Simulation summary

- hexagonal TiCrGaC in No. 187: DFT (r2SCAN) states at the Fermi level 0.26 per eV per atom
- orthorhombic CuPdRh2O6 in No. 65: r2SCAN+U states at the Fermi level 0.26 per eV per atom
- La2Co15Cu2 in R-3m: DFT (r2SCAN) states at the Fermi level 0.73 per eV per atom
- Sc8Se in P-62m: DFT (r2SCAN) states at the Fermi level 1.09 per eV per atom